free pair of neutral selenium and lanthanum atoms, state: lowest found, energy reference: free atoms by scalar-relativistic PBE0 (remark: not checked against measurements) -> interatomic potential energy U(r) at r = 1.3 Å 69.56 eV, interatomic potential energy U(r) at r = 1.4 Å 46.50 eV, interatomic potential energy U(r) at r = 1.5 Å 30.39 eV, interatomic potential energy U(r) at r = 1.6 Å 18.89 eV, interatomic potential energy U(r) at r = 1.8 Å 5.129 eV, interatomic potential energy U(r) at r = 2 Å -1.435 eV
low-density non-crystalline InGaZnO<sub>4</sub> (mass density 5.53 g/cm³), Ga atom (neighbours O at 1.80, 1.82 and 1.85 Å; nearest metal In at 2.99 Å; 2.03 Å from the defect) at an O vacancy (charge +1; the missing O was bonded to 3 In and 1 Ga; nearest metals In at 1.7 Å, Ga at 2.0 Å, In at 2.5 Å, In at 2.5 Å and Zn at 3.3 Å) by LAK on r2SCAN geometries (remark: a learned potential made the glass; this form is never the stable one in HSE06) -> atomic s spin population ρ<sub>s</sub> in the PAW sphere 0.035 electrons, p contribution to the atom's net spin in its projector augmented-wave (PAW) sphere 0.061 electrons, atomic d spin population ρ<sub>d</sub> within the PAW radius 0.015 electrons
the gas-phase dissociative electron attachment e⁻ + CuCl(C2H4) → Cu(C2H4) + Cl⁻ by CCSD(T)//ωB97X-D3(BJ) (remark: not checked against measurements) -> thermochemical reaction threshold ΔE(0 K) 1.75 eV
wurtzite-type AlN with calcium substituted on 16.7% and titanium on 16.7% of the cation sites, (0001) film, 0% biaxial strain, one Al<sub>32</sub>Ca<sub>8</sub>Ti<sub>8</sub>N<sub>48</sub> SQS, single-domain by r2SCAN (remark: the same calculation in r2SCAN+rVV10 missed its lab check) -> piezoelectric charge constant d<sub>33</sub>,f of a clamped film, perpendicular to the film plane 5.67 pm/V
dissociation of adsorbed SiO into adsorbed O and Si on Ir(211) by harmonic transition-state theory on RPBE//rev-vdW-DF2 (remark: the saddle has no imaginary mode on a rigid slab) -> log10 k<sub>fwd</sub> (s⁻¹) at 200 °C -1.1, log10 k<sub>fwd</sub> (s⁻¹) at 300 °C 1.4, log10 k<sub>fwd</sub> (s⁻¹) at 400 °C 3.1, base-10 logarithm of the per-site reverse rate constant in s⁻¹ at 300 °C and unit coverages 1.1, log10 of the fraction of gas-phase collisions with the surface that lead to reaction at 300 °C 0.0
Y on N's site in free-standing monolayer h-BN by HSE06 (remark: the same atoms are lower as another defect; such sites, shapes and spins missed their lab check) -> overall spin moment when the charge is +2 0.0 μ_B, nearest-neighbor Y–B distance in charge state +2 2.26 angstrom, Bader charge of the Y atom in charge state +2 1.69 e, overall spin moment when the charge is +1 1 μ_B, nearest-neighbor Y–B distance in charge state +1 2.31 angstrom, Bader charge of the Y atom in charge state +1 1.59 e
outward hopping of O atoms at the Al-terminated (001) facet of θ-CuAl<sub>2</sub>, least strongly bound atom of the O adlayer (9.6 nm⁻², 7 per cell), from its lowest-energy site within 2.15 Å below the surface to its lowest-energy adsorption site, other adatoms remaining on the surface by r2SCAN+rVV10 + harmonic transition-state theory on rescaled rev-vdW-DF2 geometries and vibrations (remark: not checked against measurements; the layer reconstructs the surface, and other reconstructions may be lower; a host atom moved far off its site; a whole plane shifted sideways, so it may depend on the slab's size) -> rate constant at 200 °C expressed as log₁₀(k/s⁻¹) 3.5, rate constant at 300 °C expressed as log₁₀(k/s⁻¹) 5.2, rate constant at 400 °C expressed as log₁₀(k/s⁻¹) 6.4
gaseous C6H5I⁻, doublet, anion of: iodobenzene by ωB97X-D3(BJ) -> Hirshfeld charge q(I) -0.62 e, charge from Hirshfeld population analysis on the C atom with no H attached -0.12 e, least positive Hirshfeld partial charge among the CH groups -0.06 e, most positive Hirshfeld charge on a single CH group -0.05 e, Hirshfeld atomic spin population of iodine 0.33, Hirshfeld spin population on the C atom not bonded to H 0.55
amorphous oxide with a metal composition of In:Ga:Zn = 3:1:2, O atom (bonded to 2 In and 1 Ga; 3.62 Å from the defect) at interstitial H (charge -1; as H on metal; nearest metals In at 1.7 Å, Ga at 2.9 Å, In at 3.0 Å, In at 3.4 Å and In at 3.4 Å) by LAK on r2SCAN geometries (remark: such values missed their lab check; a learned potential made the glass; usually not the lowest form at this charge) -> electric quadrupole coupling constant C_Q of the O-17 nucleus 4.21 MHz
free pair of neutral zinc and molybdenum atoms, lowest state found, classical two-body scattering using the repulsive portion of V(R), COM collision energy by scalar-relativistic MP2 (remark: not checked against measurements) -> cross section for momentum transfer at an energy of 100 eV 4.13 Å², cross section for momentum transfer at an energy of 300 eV 2.55 Å², cross section for momentum transfer at an energy of 1000 eV 1.41 Å², cross section for momentum transfer at an energy of 3000 eV 0.764 Å²
freestanding HfO<sub>2</sub> membrane with (001) faces and 6 cation layers, derived from the polar oIII polymorph (Pca2_1), P along [001], 1×2 supercell, 2 each of OH⁻ on the (+) polar surface and H⁺ on the (−) polar surface, Hf-site doping with 1 Ba plus 1 O vacancy per 52 Å² supercell, Ba in cation layer 1 counted from the (+) surface by PBEsol on r2SCAN+rVV10 geometries (remark: the same calculation in r2SCAN+rVV10 missed its lab check; the doped film is only metastable with the dopants in the middle; includes a lasting rearrangement of the host with the dopants in the middle) -> segregation energy from the film's middle (negative if favorable) -2.219 eV per Ba
reaction SOF<sub>2</sub>(g) → SOF(g) + F(g) by r2SCAN-D4//ωB97X-D3(BJ) (remark: not checked against measurements) -> D_0 3.97 eV